Calculated properties

Task: estimate the transition-state theory on r²SCAN+rVV10 result for one Nb adatom at the triangular-microfaceted B step of the Ir(111) surface (remark: this method missed its lab check on barriers).
Answer: rate constant k(25 °C) per path for hops along the step's lower edge 0.10 s⁻¹, rate constant k(100 °C) per path for hops along the step's lower edge 47 s⁻¹, rate constant k(250 °C) per path for hops along the step's lower edge 51000 s⁻¹ and rate constant k(400 °C) per path for hops along the step's lower edge 2.4e+06 s⁻¹

Task: estimate the transition-state theory on RPBE with PBEsol's prefactor result for a single In atom adsorbed at an A-type, square-microfaceted step of Ru(0001) (remark: the same calculation in r2SCAN+rVV10 missed its lab check on barriers).
Answer: rate constant k(25 °C) per path for hops along the step's lower edge 7.5e+06 s⁻¹, rate constant k(100 °C) per path for hops along the step's lower edge 9.7e+07 s⁻¹, rate constant k(250 °C) per path for hops along the step's lower edge 1.8e+09 s⁻¹ and rate constant k(400 °C) per path for hops along the step's lower edge 9e+09 s⁻¹

Task: estimate the transition-state theory on r²SCAN+rVV10 result for one Ni adatom at the triangular-microfaceted B step of the Zn(0001) surface (remark: this method missed its lab check on barriers; a lower site may have been missed; the adatom is metastable, as it's lower once it enters or rearranges the surface; the prefactor is assumed, and may be tenfold off; only a scale, as the barrier is under 3 kT).
Answer: rate constant k(400 °C) per path for hops along the step's lower edge 9.7e+11 s⁻¹

Q: What does transition-state theory on PBEsol with r²SCAN+rVV10's prefactor give for a single Al adatom at a B step (with a triangular microfacet) of Os(0001) (remark: the same calculation in r2SCAN+rVV10 missed its lab check on barriers)?
A: The rate constant k(25 °C) per path for hops along the step's lower edge is 2.6e+08 s⁻¹, the rate constant k(100 °C) per path for hops along the step's lower edge is 1.7e+09 s⁻¹, the rate constant k(250 °C) per path for hops along the step's lower edge is 1.4e+10 s⁻¹ and the rate constant k(400 °C) per path for hops along the step's lower edge is 4.6e+10 s⁻¹.